DFT results

PET-OMat-S (machine-learned potential) run on ordered ReW0.5Mo0.5Te4 [Pm] (remark: doubtful: it includes the strain energy of another functional's geometry) finished: formation energy referenced to the Pm phases of W3MoTe8 and Re3MoTe8 = -10.48 meV/atom
PET-OMat-S (machine-learned potential) run on ReW2MoTe8 [Pm] (remark: doubtful: it includes the strain energy of another functional's geometry) finished: formation energy referenced to the Pm phases of W3MoTe8 and Re3MoTe8 = -7.154 meV/atom